We ran r2SCAN on HfFeRuSi (space group F-43m) and found that its elastic constant C<sub>11</sub> is 422 GPa, its elastic constant C<sub>12</sub> is 141 GPa and its elastic constant C<sub>44</sub> is 109 GPa.